| Formula | System | Functional | Remark | Post-relaxation distance from the vacant lattice site to the closest N [Å] | Post-relaxation distance from the vacant lattice site to the closest Ir [Å] | Post-relaxation distance from the vacant lattice site to the closest Al [Å] |
|---|---|---|---|---|---|---|
| (0001)-oriented wurtzite AlN between short-circuited (110)-oriented IrAl electrodes | 8 cation planes thick, CsCl-type IrAl strained to fit the film, abrupt single-domain model, polarized from bottom to top, with one N vacancy in the outermost layer at the top interface, one per 83 Å², neutral cell | r2SCAN+rVV10 | not checked against measurements; the electrode is strained by up to 5.8% | 2.95 | 2.79 | 1.68 |